First-principles data

Ag$_5$IrCa$_6$ [C2/m], Pt atom occupying an Ag lattice site (next to 8 Ca), 1 out of 15
functional: r2SCAN
ΔE$_{sub}$: -1.42 eV

Ge$_{11}$C [C2], Al atom occupying a Ge lattice site (site 6 of 6), 1 out of 22
functional: LDA
remark: doubtful: it includes the strain energy of another functional's geometry
ΔE$_{sub}$: -0.23 eV

Ga$_3$CuAs$_2$Te$_2$ [P$\bar{4}$m2], S atom occupying an As lattice site, 1 out of 8
functional: optPBE-vdW
remark: doubtful
ΔE$_{sub}$: -0.07 eV

Al$_3$Co$_4$Ti$_2$ [P$\bar{3}$m1], Si atom occupying an Al lattice site (14-fold site), 1 out of 12
functional: PBEsol
ΔE$_{sub}$: -0.06 eV

CsCl-type AlIr, W atom occupying an Ir lattice site, 1 out of 16
functional: r2SCAN
remark: doubtful: a missing or small moment may come from starting with too little spin, or none
ΔE$_{sub}$: 2.60 eV

B$_8$N$_3$P$_4$As [Pmm2], Al atom occupying a B lattice site (site 1 of 6), 1 out of 32
functional: r2SCAN
ΔE$_{sub}$: 0.08 eV

ZnRh$_2$Sr$_3$ [R$\bar{3}$c], La atom occupying a Sr lattice site, 1 out of 12
functional: r2SCAN+SOC
remark: doubtful: it includes the strain energy of another functional's geometry
ΔE$_{sub}$: -0.83 eV

Cu$_2$SrO$_2$ [I4$_1$/amd], Se atom occupying an O lattice site, 1 out of 20
functional: PBEsol
ΔE$_{sub}$: 2.41 eV

W7Mo [R-3m], Nb substituting for Mo, 1 in 4
functional: HSE06
remark: doubtful
ΔE$_{sub}$: -0.50 eV

alpha-SnS [Pnma], Se substituting for S, 1 in 16
functional: HSE06
remark: doubtful: it includes the strain energy of another functional's geometry
ΔE$_{sub}$: 0.00 eV

Y6P3TeSe2 [P-1], Br substituting for Se, 1 in 6
functional: MACE-MPA-0 (machine-learned potential)
ΔE$_{sub}$: 1.07 eV

SnFeLaSrO$_6$ [Pc], Sb atom occupying a Sn lattice site, 1 out of 4
functional: PBEsol
remark: not the ground state
ΔE$_{sub}$: 0.65 eV